Computed values

r2SCAN+D3(BJ)-ATM predicts that the (0 0 1) face of Sc$_{2}$InN$_{3}$ (Cmcm) (4.5 Å film) has a surface energy of 1.32 J m-2.
r2SCAN+D3(BJ)-ATM+SOC gives the (1 1 1) face of Ca$_{2}$Rh (Fm-3m) (3.9 Å film) a surface energy of 0.67 J m-2.
MACE-MPA-0 (machine-learned potential) predicts that the (110) surface of Fe5GaAl4 (P4/mmm) (6.0 Å film) has a surface energy of 1.68 J m-2.
r2SCAN meta-GGA predicts that the (0 0 1) face of VGa$_{2}$Al$_{8}$ (P-1) (6.9 Å film) (remark: doubtful: it includes the strain energy of another functional's geometry) has a surface energy of 0.94 J m-2.
r2SCAN+SOC predicts that the (1 1 0) face of AgInBi (F-43m) (4.8 Å film) has a surface energy of 0.40 J m-2.
N12 predicts that the (0 0 1) face of Y$_{3}$Sc$_{2}$ (C2/c) (4.1 Å film) (remark: doubtful: it includes the strain energy of another functional's geometry) has a surface energy of 1.40 J m-2.
HSE06 hybrid DFT gives the (1 0 0) face of Ti$_{2}$Pt$_{2}$In (P4/mbm) (7.4 Å film) (remark: doubtful: it includes the strain energy of another functional's geometry) a surface energy of 2.00 J m-2.
DFT-LDA predicts that the (11-20) face of BaSrPBr (R3m) (9.0 Å film) (remark: doubtful: it includes the strain energy of another functional's geometry) has a surface energy of 0.68 J m-2.
GGA-PBEsol predicts that the (1 0 0) face of BeZnSe$_{2}$ (Pmn2$_{1}$) (9.5 Å film) has a surface energy of 0.47 J m-2.
MACE-MPA-0 (machine-learned potential) predicts that the (0 1 0) face of In$_{2}$Ga$_{2}$BAs$_{5}$ (Cm) (5.9 Å film) has a surface energy of 0.39 J m-2.
GGA-PBEsol gives the (0 1 0) face of rubidium tin trichloride (Amm2) (15.2 Å film) (remark: doubtful: the cells may differ in a second way, such as a distortion that only some of them made, so their differences needn't come from the stated change) a surface energy of 0.01 J m-2.
PET-MAD-S 1.6 (machine-learned potential) predicts that the (0001) face of Ir$_{7}$Rh$_{2}$ (P-31m) (13.2 Å film) has a surface energy of 2.52 J m-2.